{"compound": "Ti3MoIr2", "space_group": "No. 65", "method": "GGA-PBEsol", "incompressibility [GPa]": 232}
{"compound": "SrAs2Sc2O7", "space_group": "No. 155", "method": "MACE-MPA-0 (machine-learned potential)", "atomic volume [Å³ per atom]": 19.0}
{"compound": "Li2GaF5", "space_group": "No. 123", "method": "r2SCAN meta-GGA", "lowest zone-centre optic mode frequency (negative when imaginary) [1/cm]": -278.8, "ε∞ (isotropic average)": 1.862, "directionally averaged long-wavelength refractive index": 1.364, "refractive index difference ne − no": 0.027}
{"compound": "Sc2O2Te", "space_group": "No. 164", "method": "r2SCAN meta-GGA", "lowest zone-centre optic mode frequency (negative when imaginary) [1/cm]": 120.3}
{"compound": "LaCoNiP2", "space_group": "I-4m2", "system": "+2% biaxial strain in the (001) plane", "method": "PET-OMat-S (machine-learned potential)", "remark": "without LO-TO splitting", "ω_max(Γ) [1/cm]": 322}
{"compound": "orthorhombic VIr", "method": "LAK", "DOS within ~0.2 eV of EF [states/eV per atom]": 0.423, "mean magnitude of the group velocity on the Fermi surface [10⁵ m/s]": 3.167}
{"compound": "AgCuHgSiSe4", "space_group": "No. 82", "method": "SCAN+rVV10", "formation energy per atom [eV atom⁻¹]": -0.28}
{"compound": "ordered SrAgP0.5As0.5", "space_group": "No. 187", "system": "under 2 GPa pressure", "method": "PET-MAD-S 1.6+D3(BJ) (machine-learned potential)", "atomic volume [Å³ per atom]": 22.7}
{"compound": "ordered CsYS1.5Te0.5", "space_group": "No. 156", "system": "(0001) biaxial strain, ε = -3%", "method": "GGA-PBEsol", "lowest zone-centre optic mode frequency (negative when imaginary) [1/cm]": 40.28}
{"compound": "TaTi2N3", "space_group": "No. 38", "method": "PET-OMAD-S (machine-learned potential)", "lowest zone-centre optic mode frequency (negative when imaginary) [1/cm]": 149.8}
{"compound": "Hf4PdZn", "space_group": "Cmmm", "method": "HISS", "calculated band gap Eg [eV]": 0.00}
{"compound": "Ag2CuIn", "space_group": "No. 123", "method": "GGA-PBEsol", "atomic volume [Å³ per atom]": 16.4}